Q: What does RPBE ΔSCF on r²SCAN+rVV10 geometries give for a surface Ru atom (bonded to 2 H and 9 Ru, and to 2 C of the adsorbate; 0.3 Å above the adsorbate-free surface's top heavy atom) beside intact adsorbed 3-hexyne on H_fcc/Ru(0001) at θ_H = 1 (surface coverage 0.99 nm⁻²) (remark: its lab check passed, but had no case like this; at best metastable, as a reacted form is lower; a bond of the surface opens)?
A: The Ru 3d5/2 binding energy (referenced to the Fermi level, calibrated to one measured line) is 279.99 eV and the Ru 3d5/2 core-level shift with respect to the substrate line is -0.01 eV.